Relaxed structures from a DFT study of interstitial H at the perfect screw dislocation in GaAs (F-43m)

They can include metastable forms and reference structures, such as a clean host or a free molecule. Learned potentials proposed many of the starting structures, and made any amorphous part.

The defect in the dipole's cell (As288Ga288H, charge +1), relaxed in r2SCAN:
577
Lattice="21.2493 -19.6576 2.0034 20.655 19.6576 -2.0062 0 0 16.0337" pbc="T T T"
Ga 30.107 10.232 -0.974
As 27.777 9.465 -0.758
Ga 13.84 6.882 -0.67
As 13.848 9.337 -0.733
As 25.465 6.185 -0.568
Ga 16.16 10.176 -0.588
Ga 23.123 10.265 -0.567
Ga 25.431 13.559 -0.592
As 18.509 6.126 -0.503
Ga 20.818 6.969 -0.488
As 20.81 9.424 -0.526
As 16.16 12.632 -0.548
As 23.114 12.721 -0.503
Ga 18.468 13.478 -0.465
Ga 18.534 3.674 -0.364
As 18.445 15.932 -0.315
Ga 20.744 16.787 -0.291
Ga 40.736 0.404 0.027
As 20.664 19.235 -0.028
Ga 5.79 0.48 0.113
Ga 30.004 0.554 0.314
Ga 14.118 -2.956 0.378
As 5.688 2.919 0.387
Ga 35.988 3.612 0.431
Ga 27.98 -2.78 0.55
As 33.679 2.737 0.602
Ga 8.004 3.688 0.623
As 11.851 -3.885 0.691
As 8.011 6.154 0.74
Ga 11.811 -6.299 0.771
As 30.441 -7.029 0.924
Ga 31.288 6.956 0.901
Ga 30.428 -9.481 0.976
As 10.351 9.366 1.021
As 31.292 9.412 0.98
As 9.46 -6.971 1.118
Ga 10.336 6.91 1.083
Ga 32.744 -6.183 1.236
As 28.942 6.252 1.211
Ga 12.678 10.153 1.232
As 12.725 2.781 1.331
Ga 28.954 3.831 1.283
Ga 26.616 10.281 1.29
As 32.785 -3.697 1.392
As 15.017 6.089 1.38
Ga 24.3 7.003 1.443
As 17.325 9.379 1.433
As 24.296 9.457 1.419
As 26.617 12.741 1.363
Ga 14.996 13.443 1.449
Ga 7.04 -2.769 1.528
Ga 15.027 3.631 1.52
As 21.988 6.161 1.522
Ga 17.33 6.923 1.478
Ga 19.637 10.22 1.479
As 19.627 12.675 1.534
Ga 21.936 13.519 1.526
As 4.739 -3.64 1.587
Ga 35.094 -2.924 1.629
As 26.664 2.905 1.563
As 10.709 -0.571 1.656
As 19.705 2.854 1.675
Ga 22.005 3.707 1.658
As 21.9 15.97 1.686
As 34.902 -0.48 1.912
Ga 12.942 0.366 1.914
Ga 26.601 0.438 1.867
As 17.496 -0.452 2.018
As 24.335 -0.395 1.964
Ga 2.286 0.439 2.005
Ga 19.785 0.408 1.96
Ga 37.228 0.38 2.011
As 6.956 -0.334 2.097
As 20.01 -16.804 2.292
Ga 22.313 -15.953 2.308
As 22.19 -3.692 2.276
Ga 17.563 -2.903 2.268
Ga 24.487 -2.833 2.309
As 22.285 -13.499 2.445
As 19.921 -6.989 2.439
Ga 22.228 -6.145 2.444
As 15.265 -3.753 2.399
As 37.175 2.818 2.387
Ga 4.536 3.728 2.409
Ga 17.628 -12.743 2.491
Ga 24.596 -12.666 2.52
As 17.62 -10.285 2.541
As 24.594 -10.206 2.55
Ga 19.933 -9.445 2.492
Ga 15.278 -6.206 2.536
As 15.312 -13.583 2.589
As 26.912 -6.91 2.612
As 29.278 -3.635 2.642
Ga 10.608 -2.916 2.609
Ga 26.907 -9.37 2.685
As 9.177 3.008 2.725
Ga 32.48 3.64 2.74
Ga 12.967 -9.477 2.757
As 12.969 -7.028 2.771
Ga 29.241 -6.113 2.818
As 32.478 6.103 2.832
Ga 30.023 0.608 2.916
Ga 30.112 10.249 3.036
Ga 9.075 0.603 3.068
As 33.937 -7.052 3.235
Ga 8.289 -6.101 3.187
As 30.129 3.012 3.245
Ga 11.526 3.628 3.238
As 11.528 6.094 3.153
Ga 13.845 6.908 3.347
Ga 27.78 7.013 3.268
As 13.839 9.37 3.287
As 27.784 9.467 3.266
As 8.313 -3.631 3.361
Ga 31.578 -2.91 3.399
As 25.466 6.191 3.438
Ga 16.158 10.186 3.424
Ga 23.12 10.259 3.438
Ga 25.428 13.55 3.408
Ga 25.483 3.738 3.547
As 18.502 6.115 3.503
Ga 20.812 6.962 3.515
As 20.808 9.417 3.48
As 16.151 12.642 3.467
As 23.114 12.713 3.501
Ga 18.461 13.485 3.549
As 36.252 -3.761 3.607
As 16.213 2.81 3.582
Ga 18.521 3.66 3.643
Ga 38.545 -2.902 3.716
Ga 3.546 -2.832 3.651
As 23.18 2.894 3.676
As 18.436 15.939 3.705
Ga 20.735 16.793 3.728
As 27.9 -0.339 3.855
Ga 23.226 0.447 3.948
As 38.462 -0.451 3.953
As 3.387 -0.394 3.993
As 20.952 -0.42 3.984
Ga 16.254 0.372 3.959
Ga 40.754 0.405 4.005
As 20.639 19.241 3.999
As 13.93 -0.485 4.064
Ga 5.654 0.438 4.077
Ga 33.911 0.373 4.06
Ga 21.026 -2.869 4.248
As 23.482 -16.77 4.288
Ga 18.832 -15.996 4.329
As 18.73 -3.727 4.284
As 31.672 -0.563 4.319
Ga 18.758 -6.18 4.436
As 25.686 -3.64 4.375
Ga 14.07 -2.928 4.382
As 5.711 2.906 4.397
As 18.803 -13.541 4.473
As 25.763 -13.475 4.531
Ga 21.115 -12.698 4.458
As 21.105 -10.241 4.498
Ga 23.418 -9.402 4.536
As 16.451 -7.022 4.525
As 23.408 -6.943 4.474
Ga 27.986 -2.769 4.456
Ga 35.991 3.637 4.455
Ga 14.148 -12.762 4.639
Ga 16.458 -9.477 4.563
Ga 25.72 -6.1 4.564
As 33.686 2.787 4.639
Ga 28.076 -12.661 4.704
As 14.146 -10.311 4.71
As 28.078 -10.206 4.713
As 11.74 -3.664 4.675
Ga 7.999 3.829 4.683
Ga 11.758 -6.148 4.771
As 7.99 6.252 4.761
As 30.416 -6.975 4.88
Ga 31.285 6.942 4.901
Ga 30.404 -9.435 4.954
As 10.341 9.41 5.011
As 31.289 9.402 4.982
As 9.451 -6.946 5.135
Ga 10.335 6.949 5.081
Ga 32.769 -6.304 5.223
As 28.962 6.169 5.231
As 32.811 -3.888 5.313
Ga 28.953 3.708 5.338
Ga 12.668 10.179 5.269
Ga 26.604 10.292 5.295
As 12.721 2.729 5.372
As 15.015 6.069 5.387
Ga 24.29 7.006 5.445
As 17.328 9.373 5.438
As 24.291 9.458 5.425
As 26.601 12.742 5.374
Ga 7.061 -2.811 5.501
Ga 15.027 3.605 5.537
As 21.982 6.163 5.526
Ga 17.329 6.915 5.487
Ga 19.641 10.218 5.486
As 19.634 12.674 5.538
Ga 14.984 13.446 5.469
Ga 21.946 13.521 5.531
As 4.748 -3.655 5.585
Ga 35.082 -2.954 5.612
As 26.636 2.936 5.569
Ga 9.04 0.552 5.673
As 19.702 2.855 5.676
Ga 22.001 3.712 5.654
As 21.918 15.976 5.687
Ga 26.723 0.499 5.822
As 35.145 -0.503 5.94
Ga 19.763 0.407 5.928
As 17.487 -0.46 5.961
As 6.832 -0.391 6.026
As 24.424 -0.372 5.965
Ga 37.388 0.38 6.023
Ga 12.848 0.324 6.131
Ga 2.279 0.439 6.053
As 20.011 -16.806 6.297
Ga 22.313 -15.96 6.311
As 22.195 -3.681 6.288
Ga 17.545 -2.908 6.255
Ga 24.491 -2.813 6.311
As 15.252 -3.763 6.376
As 37.199 2.813 6.388
Ga 4.533 3.727 6.391
As 22.288 -13.504 6.451
Ga 17.633 -12.733 6.502
Ga 24.599 -12.666 6.528
Ga 19.936 -9.439 6.503
As 19.924 -6.982 6.452
Ga 15.275 -6.216 6.53
Ga 22.231 -6.137 6.451
As 15.319 -13.565 6.61
As 17.624 -10.277 6.555
As 24.589 -10.21 6.556
As 26.898 -6.93 6.607
As 29.229 -3.657 6.583
Ga 12.962 -9.482 6.73
Ga 26.905 -9.391 6.686
As 12.958 -7.028 6.718
As 9.171 2.865 6.656
Ga 29.216 -6.117 6.804
Ga 10.608 -3.017 6.823
Ga 32.443 3.649 6.776
As 32.462 6.111 6.846
As 31.657 -0.592 6.902
Ga 30.108 10.236 7.042
As 10.695 -0.593 7.082
As 11.51 6.096 7.146
Ga 8.269 -6.107 7.208
Ga 31.563 -3.013 7.19
Ga 11.48 3.633 7.208
Ga 27.772 7.028 7.243
As 33.915 -7.024 7.293
As 30.126 2.888 7.321
Ga 13.841 6.885 7.348
As 13.847 9.34 7.284
As 27.777 9.472 7.258
As 8.272 -3.651 7.402
As 25.459 6.207 7.439
Ga 16.16 10.176 7.429
Ga 23.126 10.264 7.449
Ga 25.433 13.559 7.425
As 18.511 6.125 7.514
Ga 20.82 6.968 7.527
As 20.812 9.423 7.491
As 16.159 12.632 7.469
As 23.117 12.719 7.513
As 36.214 -3.759 7.627
As 16.24 2.816 7.6
Ga 25.46 3.763 7.565
Ga 18.468 13.477 7.552
Ga 38.516 -2.905 7.734
Ga 3.566 -2.825 7.652
As 23.164 2.902 7.677
Ga 18.536 3.673 7.652
As 18.446 15.93 7.7
Ga 20.745 16.786 7.725
As 27.771 -0.362 7.927
Ga 33.812 0.336 7.861
Ga 23.197 0.454 7.908
As 38.452 -0.459 8.026
As 3.488 -0.382 8.005
As 20.911 -0.413 7.971
Ga 16.422 0.38 7.964
Ga 40.735 0.403 8.046
As 20.665 19.234 7.989
As 14.184 -0.507 8.053
Ga 5.791 0.482 8.13
Ga 20.986 -2.861 8.234
As 23.476 -16.768 8.301
Ga 18.843 -15.987 8.338
As 18.698 -3.722 8.284
Ga 29.988 0.572 8.263
Ga 18.747 -6.177 8.444
As 25.674 -3.652 8.379
Ga 14.119 -2.957 8.394
Ga 27.98 -2.784 8.428
As 5.69 2.921 8.403
Ga 35.985 3.611 8.446
As 18.811 -13.536 8.481
As 25.765 -13.474 8.542
Ga 21.12 -12.697 8.463
As 21.107 -10.242 8.506
Ga 23.419 -9.406 8.544
As 16.437 -7.016 8.536
As 23.404 -6.948 8.48
Ga 16.447 -9.472 8.572
Ga 25.713 -6.11 8.56
As 33.675 2.739 8.616
Ga 8.005 3.691 8.639
Ga 14.134 -12.745 8.651
Ga 28.073 -12.638 8.747
As 14.126 -10.283 8.719
As 28.078 -10.186 8.735
As 11.852 -3.884 8.707
Ga 11.812 -6.298 8.787
As 8.011 6.158 8.754
As 30.402 -6.944 8.884
Ga 31.29 6.962 8.917
Ga 30.409 -9.415 8.964
As 10.342 9.392 9.009
As 31.293 9.417 8.996
As 9.461 -6.968 9.135
Ga 10.332 6.929 9.087
Ga 32.713 -6.149 9.241
As 28.943 6.266 9.227
Ga 12.671 10.169 9.24
As 32.687 -3.661 9.347
As 12.727 2.781 9.348
Ga 28.955 3.849 9.296
Ga 26.617 10.282 9.308
As 15.019 6.089 9.396
As 17.327 9.378 9.45
As 24.297 9.459 9.438
As 26.618 12.742 9.381
Ga 7.042 -2.768 9.544
Ga 15.029 3.631 9.537
As 21.989 6.162 9.539
Ga 17.332 6.923 9.495
Ga 24.3 7.005 9.462
Ga 19.639 10.219 9.496
As 19.628 12.673 9.55
Ga 14.989 13.449 9.459
Ga 21.938 13.516 9.542
As 4.742 -3.64 9.604
Ga 35.03 -2.922 9.621
As 26.642 2.976 9.558
As 10.711 -0.57 9.674
As 19.707 2.855 9.693
Ga 22.006 3.709 9.671
As 21.903 15.968 9.701
Ga 26.545 0.54 9.813
As 34.887 -0.478 9.929
Ga 12.944 0.366 9.932
As 17.495 -0.452 10.035
As 24.311 -0.374 9.962
Ga 2.287 0.439 10.022
Ga 19.783 0.409 9.974
Ga 37.219 0.377 10.028
As 6.958 -0.334 10.113
As 20.01 -16.805 10.31
Ga 22.313 -15.954 10.326
As 22.135 -3.696 10.274
Ga 17.562 -2.902 10.285
Ga 24.402 -2.82 10.266
As 15.265 -3.753 10.417
As 37.17 2.817 10.403
Ga 4.536 3.728 10.425
As 22.285 -13.499 10.462
Ga 17.627 -12.744 10.507
Ga 24.596 -12.667 10.536
Ga 19.931 -9.447 10.508
As 19.917 -6.991 10.457
Ga 22.225 -6.149 10.457
As 15.311 -13.583 10.605
As 17.619 -10.286 10.558
As 24.591 -10.206 10.565
As 26.903 -6.915 10.61
Ga 15.279 -6.206 10.554
As 29.289 -3.624 10.6
Ga 10.611 -2.916 10.627
Ga 26.906 -9.377 10.7
As 9.177 3.01 10.741
Ga 12.968 -9.475 10.774
As 12.97 -7.027 10.788
Ga 29.218 -6.109 10.825
Ga 32.478 3.644 10.752
As 32.478 6.106 10.848
Ga 30.057 0.616 10.857
Ga 9.076 0.604 11.084
Ga 30.113 10.25 11.054
As 33.925 -7.034 11.233
Ga 8.29 -6.1 11.204
Ga 11.525 3.634 11.249
As 11.526 6.101 11.158
As 30.126 3.013 11.253
Ga 27.782 7.014 11.29
As 13.836 9.375 11.294
As 27.785 9.468 11.286
As 8.315 -3.63 11.379
Ga 31.584 -2.875 11.421
Ga 13.843 6.913 11.358
Ga 16.156 10.189 11.437
Ga 25.428 13.549 11.426
As 18.503 6.115 11.522
As 25.465 6.198 11.463
Ga 20.813 6.961 11.535
As 20.808 9.416 11.498
Ga 23.121 10.257 11.459
As 16.149 12.646 11.476
As 23.114 12.711 11.519
As 36.232 -3.753 11.596
As 16.215 2.81 11.6
Ga 25.479 3.748 11.577
Ga 18.461 13.485 11.561
Ga 38.533 -2.902 11.72
Ga 3.547 -2.833 11.667
As 23.178 2.901 11.696
Ga 18.524 3.66 11.662
As 18.432 15.94 11.711
Ga 20.733 16.792 11.739
As 27.848 -0.176 11.793
Ga 27.615 -2.552 11.863
As 38.458 -0.451 11.968
As 3.388 -0.395 12.009
As 20.948 -0.419 12.003
Ga 16.258 0.372 11.979
Ga 40.752 0.404 12.02
Ga 23.215 0.457 11.957
As 20.638 19.24 12.013
As 13.933 -0.485 12.083
Ga 5.655 0.437 12.093
Ga 33.895 0.374 12.077
As 23.483 -16.771 12.305
Ga 18.829 -15.998 12.345
As 18.728 -3.726 12.306
Ga 21.02 -2.865 12.273
As 31.649 -0.552 12.35
As 25.559 -3.657 12.354
Ga 14.074 -2.928 12.402
As 5.711 2.905 12.413
As 18.802 -13.542 12.49
As 25.763 -13.476 12.547
Ga 21.115 -12.699 12.475
As 21.104 -10.241 12.515
As 16.452 -7.022 12.543
As 23.409 -6.943 12.494
Ga 18.759 -6.18 12.456
Ga 35.987 3.635 12.471
Ga 16.458 -9.476 12.58
Ga 23.418 -9.406 12.553
Ga 25.733 -6.129 12.57
Ga 14.148 -12.761 12.656
Ga 28.078 -12.663 12.721
As 14.147 -10.31 12.727
As 28.08 -10.207 12.728
As 11.743 -3.664 12.694
As 33.679 2.789 12.655
Ga 7.999 3.827 12.7
Ga 11.759 -6.148 12.789
As 7.99 6.25 12.779
As 30.427 -6.978 12.883
Ga 31.285 6.939 12.92
Ga 30.409 -9.441 12.961
As 10.344 9.401 13.024
As 31.289 9.399 12.999
Ga 10.338 6.942 13.093
As 9.452 -6.946 13.153
Ga 32.78 -6.3 13.238
As 28.964 6.159 13.25
As 32.827 -3.881 13.321
Ga 12.671 10.172 13.282
Ga 26.604 10.291 13.315
As 12.72 2.731 13.386
Ga 28.964 3.694 13.362
As 15.013 6.071 13.4
As 24.291 9.454 13.448
As 26.601 12.741 13.393
Ga 7.061 -2.812 13.518
As 21.983 6.162 13.548
Ga 17.327 6.916 13.502
Ga 24.293 7 13.475
As 17.325 9.375 13.452
Ga 19.639 10.219 13.502
Ga 14.993 13.448 13.482
Ga 21.944 13.521 13.547
As 4.747 -3.656 13.603
H 29.126 -3.35 13.635
Ga 35.101 -2.948 13.617
As 26.642 2.929 13.597
Ga 15.026 3.607 13.553
As 19.632 12.675 13.553
Ga 9.039 0.552 13.689
As 19.705 2.855 13.698
Ga 22.004 3.711 13.68
As 21.914 15.976 13.702
Ga 26.702 0.491 13.872
As 17.492 -0.46 13.982
As 35.141 -0.5 13.952
As 6.832 -0.391 14.043
As 24.411 -0.364 13.985
Ga 19.769 0.407 13.955
Ga 37.386 0.382 14.037
Ga 12.848 0.325 14.147
Ga 2.279 0.438 14.068
As 20.009 -16.807 14.313
Ga 22.312 -15.961 14.328
As 22.2 -3.682 14.312
Ga 17.552 -2.907 14.282
As 15.257 -3.763 14.397
Ga 24.486 -2.791 14.36
As 37.198 2.815 14.404
Ga 4.531 3.724 14.407
As 22.287 -13.506 14.468
Ga 17.632 -12.733 14.519
Ga 24.598 -12.67 14.545
Ga 19.937 -9.438 14.521
As 19.927 -6.981 14.471
Ga 15.275 -6.216 14.549
Ga 22.237 -6.139 14.476
As 15.318 -13.566 14.626
As 17.624 -10.276 14.572
As 24.587 -10.214 14.574
As 26.908 -6.939 14.634
Ga 12.962 -9.483 14.748
Ga 26.906 -9.404 14.704
As 12.959 -7.029 14.735
As 9.171 2.864 14.673
Ga 10.608 -3.018 14.84
Ga 32.44 3.642 14.797
Ga 29.272 -6.296 14.89
As 32.462 6.105 14.864
As 29.47 -3.862 15.031
As 31.657 -0.602 14.952
As 10.694 -0.593 15.098
Ga 8.268 -6.108 15.226
Ga 11.479 3.632 15.224
As 11.509 6.094 15.163
As 33.926 -7.03 15.303
Ga 31.758 -3.017 15.306
As 30.131 2.861 15.345
Ga 27.774 7.019 15.262
As 8.271 -3.652 15.419
As 36.227 -3.756 15.638
As 16.238 2.817 15.616
Ga 25.477 3.733 15.611
Ga 38.526 -2.904 15.744
Ga 3.563 -2.826 15.668
As 23.171 2.896 15.703
As 27.799 -0.393 15.948
Ga 33.818 0.336 15.883
As 38.454 -0.458 16.039
As 3.486 -0.382 16.022
As 20.922 -0.417 15.998
Ga 16.422 0.381 15.982
Ga 23.21 0.45 15.953
As 14.184 -0.507 16.07
As 23.474 -16.769 16.317
As 18.716 -3.72 16.309
Ga 21.012 -2.865 16.276
Ga 18.842 -15.987 16.354
As 25.694 -3.663 16.401
As 18.811 -13.536 16.497
Ga 21.121 -12.697 16.481
As 21.109 -10.242 16.523
As 23.412 -6.949 16.502
Ga 18.749 -6.176 16.463
As 25.763 -13.478 16.559
Ga 16.447 -9.472 16.59
Ga 23.421 -9.407 16.564
As 16.439 -7.015 16.553
Ga 25.726 -6.121 16.595
Ga 14.133 -12.747 16.669
As 14.126 -10.284 16.736
Ga 28.071 -12.645 16.766
As 28.08 -10.195 16.758
